DFT results

slab model of the orthorhombic Pca21 ZrO2 (110) surface (free-standing, 6 cation layers), polar along c, both faces bare by r2SCAN+rVV10 (remark: not checked against measurements) → in-plane surface stress τ in the direction of the 5.08 Å cell vector (positive in tension) -2.45 N/m, surface stress component perpendicular to the 5.08 Å axis (positive in tension) 0.71 N/m, magnitude of the surface stress fxy (x along the 5.08 Å cell edge) 0.01 N/m